Task: estimate the r2SCAN+rVV10 result for the $\mathrm{Mo_{Ta}}$ defect in Au1 Hf2 Ta1 (P4/mmm, no. 123) (1 of 8 replaced).
Answer: substitution energy E$_{sub}$ -0.40 eV

Task: estimate the r2SCAN result for the $\mathrm{N_{C}}$ defect (next to 3 Mn and 3 Ti) in As2 C2 Mn1 Ti3 (P3m1, no. 156) (1 of 8 replaced).
Answer: substitution energy E$_{sub}$ -1.36 eV

Task: estimate the HSE06 result for S substituting for P in CdGePAs (Cc) (1 in 8) (remark: doubtful: it includes the strain energy of another functional's geometry).
Answer: substitution energy E$_{sub}$ 0.46 eV

Q: What does r2SCAN give for Cd substituting for Zn (site 2 of 2) in MgSnZn2O4 (Cm) (1 in 8) (remark: doubtful: it includes the strain energy of another functional's geometry)?
A: The substitution energy E$_{sub}$ is 0.60 eV.